HSE predicts that orthorhombic indium tungstate has a calculated E_g of 6.14 eV.

HSE06+D3 gives tetragonal LiMgBN2 (I-4m2) a calculated E_g of 3.93 eV.

HSE gives rhombohedral bismuth telluride (R-3m) a calculated E_g of 0.86 eV. Experimentally, Bi2Te3 (R-3m) has a band gap of 0.13 eV (298 K).

HSE predicts that tetragonal Ta2Os4ZnSn (P4/mmm) has a calculated E_g of 0.00 eV.

r2SCAN+U gives monoclinic tristrontium tungstate (P2_1/c) a calculated E_g of 3.61 eV.

DD-r2SCANH with spin-orbit coupling gives orthorhombic NaMoO2(BrO4) (P2_12_12) a calculated E_g of 4.72 eV.

r²SCAN predicts that rhombohedral Sn2Bi (R-3m) has a calculated E_g of 0.00 eV.

r2SCAN+rVV10 gives triclinic potassium pentavanadate (P-1) a calculated E_g of 2.52 eV.

HSE06+D3 gives Si2CS2 (I-4m2) a calculated E_g of 1.43 eV.

DD-r2SCANH with spin-orbit coupling predicts that cubic Rh2Zr2O7 (Fd-3m) has a calculated E_g of 2.79 eV.

r²SCAN gives hexagonal NdCd3P3 (P6_3/mmc) (remark: 4f levels left out) a calculated E_g of 0.67 eV.

r²SCAN predicts that tetragonal CrAlSi (I4mm) has a calculated E_g of 0.00 eV.

G0W0 with spin-orbit coupling gives cubic barium metatantalate (Fm-3m) a calculated E_g of 3.54 eV. When BaTa2O6 (orthorhombic) is measured, the band gap is 4.1 eV.

HSE gives orthorhombic cesium germanium chloride (Cmc2_1) a calculated E_g of 2.36 eV.

HSE predicts that delta-aluminum oxyhydroxide (Pmn2_1) has a calculated E_g of 7.86 eV.

r²SCAN predicts that monoclinic In3Se4 (C2/m) has a calculated E_g of 0.74 eV. Experimentally, In3Se4 (phase not stated) has an optical gap of 0.55 eV (approximate, self-doped n-type).

HSE gives BaEuF4 (R-3m) a calculated E_g of 2.59 eV.

r²SCAN predicts that orthorhombic ordered Ba0.75Sr0.25Si (Pmm2) has a calculated E_g of 0.00 eV.

HSE predicts that tetragonal ordered Mg0.5Zn0.5CN2 (I-42d) has a calculated E_g of 4.73 eV.

r²SCAN gives tetragonal Y3S4 (I4/mmm) a calculated E_g of 0.00 eV.

HSE predicts that tetragonal Hf2TiSiO8 (I-4) has a calculated E_g of 4.93 eV.

PBE0 gives triclinic ordered CaHf0.25Ti0.75SiO5 (P-1) a calculated E_g of 5.72 eV.

r²SCAN predicts that monoclinic K3Bi3Ti4V2O18 (Pm) has a calculated E_g of 1.15 eV.

HSE predicts that orthorhombic CuAsS (Imm2) has a calculated E_g of 0.54 eV.